Simulation summary

Mg4In5Ga (P-1) was studied in r2SCAN+rVV10, where its calculated energy gap equals 0.00 eV.
Ti5Si3C (P63/mcm) was studied in DFT-r2SCAN, where its crystal density equals 4.50 g/cm³, its decomposition energy ΔE_d (compound minus competing phases) equals -9 meV/atom, its cohesion energy equals 5.88 eV per atom and its electronic density of states at the Fermi level N(E_F) equals 0.57 per eV per atom.
NaSrHfNbO₆ (F4̄3m) was studied in DFT-r2SCAN, where its magnetization M equals 0.00 μB/atom.
Within a calculation of effective masses (r2SCAN on HSE06+D3's structure, without spin-orbit coupling), Cu₂MgSiS₄ (Pmn2₁) is found to have a splitting between the top two valence bands at the VBM of 0.14 eV.
Within HSE06+TS, hafnium(IV) telluride (P3̄m1) (scheme: MBD-FI, parts: layers) is found to have an exfoliation energy from HSE06 with the Tkatchenko–Scheffler correction of 26.6 meV/Å².
MnNi14Al (P4/mmm) was studied in DFT-r2SCAN, where its crystal density equals 8.67 g/cm³, its decomposition energy ΔE_d (compound minus competing phases) equals 23 meV/atom, its cohesion energy equals 4.63 eV per atom and its electronic density of states at the Fermi level N(E_F) equals 1.13 per eV per atom.
Within DFT-r2SCAN, Mg8AlSb7F40 (P1) is found to have a shear modulus μ of 30 GPa and an E of 75 GPa.
Within DFT-r2SCAN, a (1 0 1)-oriented surface of Sc₃CoGe₂ (Pnma) is found to have an E_surf of 1.19 J/m².
Within DFT-r2SCAN, SrCrReO6 (P312) is found to have a volume per atom of 13.5 A^3/atom.
AgCuAl₂Te₂Se₂ (C2) was studied in r2SCAN+rVV10, where its magnetization M equals 0.00 μB/atom.
Fe₇In(PO₄)₈ (P1) was studied in r2SCAN+U (remark: the magnetic order is undecided), where its magnetization M equals 0.10 μB/atom.
Pd₄Al₃ (R3̄) was studied in DFT-r2SCAN, where its volume per atom equals 14.3 A^3/atom.
chalcopyrite silver indium ditelluride was studied in DFT-r2SCAN, where its magnetization M equals 0.00 μB/atom.
Within r2SCAN+rVV10, MgSnO3 (Cmcm) is found to have a magnetization M of 0.00 μB/atom.
Within r2SCAN+rVV10, Sc₅MgAu₆ (Immm) is found to have a heat of formation of -0.82 eV per atom.
Bi₄As₃Se (Pm) was studied in r2SCAN+rVV10, where its direction-averaged CLTE at room temperature (full QHA with r2SCAN) equals 20.5 ×10⁻⁶ K⁻¹ and its degree of cancellation of the positive thermal expansivity contribution by negative-γ phonon modes at room temperature (r2SCAN meta-GGA) equals 3 %.
A (2 0 1)-oriented surface of YZr₅N₄ (C2/m) was studied in DFT-r2SCAN, where its E_surf equals 2.03 J/m².
Within r2SCAN+U, KMo(PO₄)₂ (C2/m) is found to have a heat of formation of -2.35 eV per atom.
Within DFT-r2SCAN, a (2 1 0)-oriented surface of TiTa₂B₂ (P4/mbm) is found to have a work function φ of 4.41 eV.
layered perovskite strontium pyroniobate (Cmc2₁) was studied in G0W0 with spin-orbit coupling, where its calculated energy gap equals 4.57 eV. In the lab, it shows a band gap of 4.1 eV ((110) layered perovskite).
Within DFT-r2SCAN, Hf₃Ir (I4̄2m) is found to have a shear modulus μ of 33 GPa and an E of 92 GPa.
Within a search for surface states (r2SCAN), La2MgGeO6 (R-3) (remark: may differ on a face or cut of like energy) is found to have a calculated extent of unoccupied surface states into the band gap of 0.77 eV, a calculated band gap narrowing due to occupied surface states of 0.30 eV and a calculated combined extension of occupied and unoccupied surface states into the gap of 1.07 eV.
The (01-12) surface of LaScNiP2 (P-3m1) (no spin) was studied in DFT-r2SCAN, where its work function φ equals 2.85 eV.
Within r2SCAN+rVV10, MgZnSi₂P₄ (I4̄) is found to have an electron DOS mass of 0.36 m_0, a hole density-of-states effective mass of 0.55 m_0, a smallest vertical gap to the next band up among states near the conduction band edge of 0.74 eV, a lightest principal electron mass of 0.29 m_0, an effective electron mass m_n* in the direction of largest mass of 0.56 m_0 and an energy separation between the CBM and the opposite-spin conduction band edge of 0.00 eV.
KCuZrS₃ (Cmcm) was studied in the study of doping limits (r2SCAN+rVV10, against HSE06's band edges), where its n-type doping limit below the CBM equals -0.16 eV and its p-type pinning level E_pin − E_VBM equals -0.58 eV.
Within DFT-r2SCAN, Ca₂Pd₃Al (R3̄m) is found to have a bulk modulus B of 93 GPa.
A (1 1 0)-oriented surface of cadmium orthoborate (P1̄) was studied in DFT-r2SCAN, where its E_surf equals 0.80 J/m².
Within HSE06+D3, CdGa₂Se₂S₂ (C2) is found to have a magnetization M of 0.00 μB/atom.
Within a fit to the RPA's screening (on r2SCAN's bands), Mg₃Al₁₄O₂₄ (Cm) is found to have a range-separation parameter of 1.46 Å⁻¹.
Within r2SCAN+rVV10, a (1 1 0)-oriented surface of potassium metaantimonate (Fd3̄m) (remark: may be polar) is found to have an E_surf of 1.52 J/m².
Within DFT-r2SCAN, MgPtIn (F4̄3m) is found to have a crystal density of 8.79 g/cm³, a decomposition energy ΔE_d (compound minus competing phases) of 13 meV/atom, a cohesion energy of 3.94 eV per atom and an electronic density of states at the Fermi level N(E_F) of 0.43 per eV per atom.
KLaP₂S₆ (P2₁/c) was studied in r2SCAN+rVV10, where its calculated energy gap equals 3.15 eV.